1. Mn(AsF6)2 (I-42d): HSE06 computed energy band gap 5.94 eV
2. Rb3FeBr5 (rubidium iron bromide) (Ibam): HSE06 computed energy band gap 3.58 eV